Simulation summary

rhombohedral ordered Ti0.5Hf0.5C [R-3m], on the lattice of TiVC2 / r2SCAN / lowest zone-centre optic mode frequency (negative when imaginary) 273.9 1/cm / e-ph resistivity at 300 K (I ∥ ab) 7.339 μΩ·cm / phonon-limited resistivity along the c axis at 300 K 6.744 μΩ·cm / λe-ph 0.148 / electronic mean free path ℓ at 300 K 40.89 nm
tetragonal NbV5Ir2 [P-4m2] / PET-MAD-S 1.6 (machine-learned potential) / E_f -0.49 eV atom⁻¹
monoclinic ordered ZnS0.5Se0.5 [C2] / r2SCAN / static dielectric constant ε0 9.0
monoclinic Cs2ZrBrCl5 [Cm] / PBEsol / orientationally averaged electronic relative permittivity εr,∞ 3.260 / mean long-wavelength refractive index 1.806
rhombohedral WMo6 [R-3m] / N12 / N(E) within ~0.2 eV of EF 0.605 states/eV per atom
monoclinic Sn5SiC6 [Cm] / HSE06 / average volume per atom 15.1 Å^3/atom
trigonal GaSnSe3 [P-31m] / PBEsol+D3(BJ) / E_f -0.29 eV atom⁻¹
monoclinic RaO2 [C2/m] / r2SCAN / average distance from the O site to its first coordination shell 1.486 Å
Au2InSnSb2 [R3m] / PBEsol / N(E) within ~0.2 eV of EF 0.444 states/eV per atom / modulus of rigidity (Hill average) 7.21 GPa / aggregate Young's modulus Y (VRH) 20.99 GPa / elastic tensor component C11 89.84 GPa / elastic tensor component C12 71.46 GPa / elastic tensor component C13 77.39 GPa
W3Fe [Cmmm] / HISS / calculated energy gap 0.00 eV
tetragonal HfThCl8 [I-4m2], +1.5% biaxial strain in the (110) plane / r2SCAN+D3(BJ)-ATM / total energy per atom referenced to zero strain 1.983 meV per atom / average in-plane stress (tensile positive) 0.831 GPa
tetragonal Zr2Nb [I4/mmm] / vdW-DF-cx / N(E) within ~0.2 eV of EF 1.656 states/eV per atom / mean Fermi speed 3.487 10⁵ m/s
cubic KAuTe [F-43m] / r2SCAN (remark: without LO-TO splitting) / maximum zone-center phonon frequency (no LO-TO splitting) 168 1/cm
orthorhombic AgSn2Te3 [Immm], +3% uniaxial strain along [010], other dimensions held / HSE06 / N(E) within ~0.2 eV of EF 0.363 states/eV per atom / total energy per atom referenced to zero strain 7.197 meV per atom / applied uniaxial stress (σ > 0 for tension) 2.523 GPa
cubic Ti3SiC [Pm-3m] / PET-OMat-S (machine-learned potential) (remark: without LO-TO splitting) / maximum zone-center phonon frequency (no LO-TO splitting) 701 1/cm
monoclinic ZrSe2Br2 [C2/m], -3.6% biaxial strain in the (001) plane / MACE-MPA-0+D3(BJ) (machine-learned potential) (remark: doubtful: it relaxed to a cell whose proportions differ from the given one's by over 8%) / average volume per atom 25.9 Å^3/atom
trigonal WTiC2 [P31m] / MS0 / average volume per atom 11.3 Å^3/atom
rhombohedral ZrTi2N3 [R32] / r2SCAN+D3(BJ)-ATM / average volume per atom 10.3 Å^3/atom
tetragonal BaZnSi3 [I-4m2] / r2SCAN+D4+SOC / average volume per atom 20.3 Å^3/atom
monoclinic WTlOBr4 [C2/m], +1.6% biaxial strain in the (100) plane / HSE06 / N(E) within ~0.2 eV of EF 0.510 states/eV per atom
monoclinic Ga3AlAsSb2P [Pm] / HSE06 / mean nearest-neighbour (NN) distance of antimony for a coordination number of 4 2.631 Å / mean nearest-neighbour (NN) distance of phosphorus for a coordination number of 4 2.415 Å
triclinic PtS2Cl6 [P-1], at 8 GPa / rVV10 (remark: without LO-TO splitting) / maximum zone-center phonon frequency (no LO-TO splitting) 463 1/cm
tetragonal Y2PdCd [P4/mmm] / BEEF-vdW / basal-plane ρλ 13.92 10⁻¹⁶ Ω m² / ρλ product along [001] 16.72 10⁻¹⁶ Ω m²
monoclinic AsTe2 [C2/m] / rVV10 (remark: without LO-TO splitting) / maximum zone-center phonon frequency (no LO-TO splitting) 195 1/cm